compound; symmetry; case; functional; remark; result
ordered MgSn₀.₅Ge₀.₅N₂; Pmn2₁, no. 31; Ge-on-Sn antisite (Ge_Sn), Δμ from equilibrium with the host's decomposition products; r²SCAN with HSE06 band edges; -; formation energy with Fermi level at valence band top (charge 0) 0.38 eV
CoMoTeO6; P21212; -; r²SCAN+U+rVV10; -; formation energy -1.55 eV/atom
CrMnF₄(010); P2₁/c, no. 14; outermost layer F, subsurface F and MnCr; r²SCAN+U; -; "empty surface states below conduction bottom 0.25 eV; tensile surface stress averaged over directions 1.9 N/m"
Bi₃Th₅(101̄1); P6₃/mcm, no. 193; outermost layer 2 Th, subsurface Bi; r²SCAN+rVV10; -; work function 3.27 eV
zirconia (ZrO₂); -; Sb diffusing interstitially, monoclinic, 5+ charge state; r²SCAN; "r2SCAN's barrier changed by -0.31 eV from the smaller supercell to the larger, so it may not be converged in the cell's size; this method missed its lab check"; migration barrier (along [1 0 1]) 2.33 eV
Bi₂Te₂O₇(111̄); C2/m, no. 12; outermost layer BiO₂, subsurface Te; r²SCAN; -; tensile surface stress averaged over directions 0.6 N/m
RbAcSnS3; P21/m; -; r²SCAN+rVV10; -; volume 33.6 Å³/atom
Zn₂BaO₃(010); Immm, no. 71; outermost layer Zn2BaO3, subsurface Zn2BaO3, from the bulk band edges; HSE; -; ionization energy 5.14 eV
fresnoite (TiBa₂Si₂O₈); -; N incorporated on the O sublattice (N_O), on the 2b lattice site at 0.5, 0, 0.37; r²SCAN with HSE06 band edges; -; "transition level above valence band (+1/0) 1.11 eV; transition level below conduction band (+1/0) 4.74 eV; transition level above valence band (0/-1) 2.15 eV; transition level below conduction band (0/-1) 3.70 eV"
SrPd2Sb2; P4/nmm; (101) surface, ending in Sr over PdSb; r²SCAN; -; work function 3.27 eV
hafnium oxide (HfO₂); Pca2₁, no. 29; H–Zr defect pair (Hᵢ–Zr_Hf); HSE; -; "metastable transition level above valence band (+1/0) 5.36 eV; metastable transition level below conduction band (+1/0) 0.73 eV; metastable transition level above valence band (0/-1) 2.70 eV; metastable transition level below conduction band (0/-1) 3.38 eV"
ordered BeTe₀.₆Se₀.₄; I4̄m2, no. 119; F incorporated on the Te sublattice (F_Te), Wyck. 4f, x/a = 0, y/b = 0.5, z/c = 0.64; r²SCAN with HSE06 band edges; -; "transition level above valence band (+1/0) 1.78 eV; transition level below conduction band (+1/0) 0.87 eV; transition level above valence band (0/-1) 1.88 eV; transition level below conduction band (0/-1) 0.78 eV"
In₂AgAsS₂(100); I4̄m2, no. 119; outermost layer In2AgAsS2, subsurface In2AgAsS2; r²SCAN+rVV10; -; surface energy 0.63 J/m2
Ni₂Ba₂ClF₇(001); P2₁/m, no. 11; outermost layer Cl, subsurface Ba; r²SCAN+U; -; outer atoms move out from slab middle (Cl) -0.05 Å
In₂PdBa(100); Cmcm, no. 63; outermost layer In2PdBa, subsurface In2PdBa; r²SCAN; -; "outer atoms move out from slab middle (Ba) -0.09 Å; outer atoms move out from slab middle (Pd) -0.21 Å; outer atoms move out from slab middle (In) 0.02 Å"
MgCdTe2; Cm; interstitial H; r²SCAN+rVV10 with HSE06 band edges; -; "transition level above valence band (+1/-1) 1.18 eV; transition level below conduction band (+1/-1) 1.21 eV"